amorphous gallium zinc oxide with an atomic Ga:Zn ratio of 1:2, O atom (bonded to 3 Ga; 2.93 Å from the defect) at an O vacancy holding one H (charge -1; as H on metal; the missing O was bonded to 1 Ga and 3 Zn; nearest metals Ga at 1.7 Å, Zn at 1.9 Å, Zn at 2.1 Å, Zn at 2.3 Å and Ga at 3.5 Å)
functional: LAK on r²SCAN geometries
remark: such values missed their lab check; a learned potential made the glass; metals trap two of the electrons, and in HSE06 such forms are almost never as stable as charge +1
quadrupole coupling C_Q of ¹⁷O: 5.25 MHz

amorphous indium gallium oxide with an atomic In:Ga ratio of 1:5, O atom (bonded to 4 Ga; to 3 Ga without the defect; 3.79 Å from the defect) at interstitial H (charge -1; as a hydroxyl; nearest metals Ga at 2.5 Å, In at 2.7 Å, Ga at 2.7 Å, Ga at 2.9 Å and Ga at 2.9 Å)
functional: LAK on r²SCAN geometries
remark: such values missed their lab check; a learned potential made the glass; metals trap two of the electrons, and in HSE06 such forms are almost never as stable as charge +1
quadrupole coupling C_Q of ¹⁷O: 3.68 MHz